Calculated properties

With r2SCAN+rVV10, we obtain for monoclinic La<sub>4</sub>As<sub>2</sub>TeSe (P2/m, no. 10) a L* (CIELAB colour) of 58, a colour parameter a* of -8, a b* coordinate in CIELAB colour space of -3 and a C*<sub>ab</sub> of 9. Calculations on Gd3NiPdAgIn3 (P-6) with DFT-r2SCAN yield a mean atoms-in-molecules (AIM) basin volume for Gd of 18.6 Å³, a mean atoms-in-molecules (AIM) basin volume for Ni of 17.7 Å³, a mean atoms-in-molecules (AIM) basin volume for Pd of 25.6 Å³, a mean atoms-in-molecules (AIM) basin volume for Ag of 26.3 Å³ and a mean atoms-in-molecules (AIM) basin volume for In of 24.4 Å³. With DFT-r2SCAN, we obtain for cubic Ni<sub>12</sub>Fe<sub>17</sub> (I-43m, no. 217) a closest Ni–Ni contact distance of 2.31 Å, a nearest-neighbour Fe–Ni distance of 2.34 Å and a closest Fe–Fe contact distance of 2.49 Å. With r2SCAN+U+rVV10, we obtain for tetragonal VTl<sub>2</sub>Br<sub>5</sub>Cl (I4mm, no. 107) an electric field gradient V<sub>zz</sub> at Tl of -2.77 ×10²¹ V/m², a (V<sub>xx</sub> − V<sub>yy</sub>)/V<sub>zz</sub> at the Tl site of 0.60, an electric field gradient V<sub>zz</sub> at V of 5.47 ×10²¹ V/m², a (V<sub>xx</sub> − V<sub>yy</sub>)/V<sub>zz</sub> at the V site of 0.00, a magnitude of e²qQ/h at the V site of 6.88 MHz and a highest NQR transition frequency for V of 1.47 MHz.